When C on Si's site next to Sb on Si's site in diamond cubic Si (space group Fd-3m) (charge 0, spin 1/2, about C3v symmetry, nucleus: Si with 4 Si at 2.35 to 2.37 Å, 3.49 Å from the atom with the most spin, mean of 3 alike) is calculated with PBEsol on HSE06 geometries, the site spin magnetisation (Voronoi-cell integration) is 0.015 electrons.